{"compound": "gillespite I (BaFeSi4O10)", "method": "r2SCAN+U shifted to the HSE06 gap", "energy at which direct absorption first reaches 1 per micrometre [eV]": 4.91, "calculated absorption onset energy minus bandgap [eV]": 0.68, "energy at which direct absorption first reaches 10 per micrometre [eV]": 6.24, "direct contribution to the absorption coefficient at 589 nm [per μm]": 0.00, "ideal solar conversion efficiency of a 0.5 micron thick PV cell without phonon-assisted absorption [%]": 0.0}
{"compound": "Y2IrPd3Ge4", "space_group": "No. 115", "method": "r²SCAN", "EFG Vzz (Y) [×10²¹ V/m²]": 2.37, "quadrupole asymmetry parameter for yttrium": 0.20}
{"compound": "Rh5IrPt2", "space_group": "No. 139", "method": "r²SCAN", "σ_abs/V for a small spherical nanoparticle in water at λ = 400–700 nm [μm²/μm³]": 6.9, "σ_abs/V for a small spherical nanoparticle in water at λ = 700–1350 nm [μm²/μm³]": 1.4}
{"compound": "WMoSe3S", "space_group": "No. 156", "method": "r2SCAN+rVV10", "ΔHf [eV atom⁻¹]": -0.73}
{"compound": "RbK2MgBr5", "space_group": "No. 71", "method": "r2SCAN+rVV10", "magnitude of e²qQ/h at the K site [MHz]": 1.53, "highest K NQR frequency [MHz]": 0.776, "EFG Vzz (Mg) [×10²¹ V/m²]": 0.153, "quadrupole asymmetry parameter for magnesium": 0.89, "magnitude of e²qQ/h at the Mg site [MHz]": 0.736, "highest Mg NQR frequency [MHz]": 0.198}
{"compound": "Ta5W6Mo", "space_group": "No. 71", "method": "r²SCAN", "total DOS at the Fermi energy calculated with SOC [per eV per atom]": 0.53}
{"compound": "Sr2RhIrSn4", "space_group": "No. 38", "method": "r²SCAN", "reflectivity at 450 nm [%]": 41, "reflectivity at 550 nm [%]": 41, "reflectivity at 633 nm [%]": 44, "reflectivity at 650 nm [%]": 45}
{"compound": "C15H16FeO2", "space_group": "No. 4", "method": "r2SCAN+rVV10", "closest H–C contact distance [Å]": 1.08, "closest C–O contact distance [Å]": 1.21, "shortest C–C distance [Å]": 1.43, "closest Fe–C contact distance [Å]": 2.02}